First-principles data

- HoSCl in Pmmn, 2 GPa: SOGGA magnetic moment 1.33 μB per atom
- Mn2Ni5Si in Pbam: r2SCAN density of states within about 0.4 eV of the Fermi level 0.422 states/eV per atom, spin polarisation near the Fermi level -1.71 %, largest spin moment on one atom 3.704 μB
- CuCoBr2I2 in P1: PBEsol magnetic moment 0.00 μB per atom
- BaCuCrAs2 in I-4m2, 120° spin spiral: AM05 density of states within about 0.4 eV of the Fermi level 0.768 states/eV per atom, largest spin moment on one atom 2.243 μB, energy relative to the parallel start 227.4 meV per Cr atom
- Ba2GdSbO6 double perovskite: HSE06+BSE (remark: doubtful) binding energy of the lowest direct exciton 0.636 eV, refractive index at 589 nm with excitons 1.996
- MgSc2Rh in P4/mmm: PBEsol lowest optical phonon at the zone centre (negative if imaginary) 128.3 cm⁻¹
- BeNa2F4 in I-42m: PBEsol+D3(BJ) electron effective mass 0.61 electron masses
- HfTiO4 in P-421m, +1% biaxial strain in the (001) plane: LDA hole mass (harmonic mean over directions) 2.649 m_e, energy relative to the unstrained cell 2.453 meV/atom, mean in-plane stress, positive in tension 3.815 GPa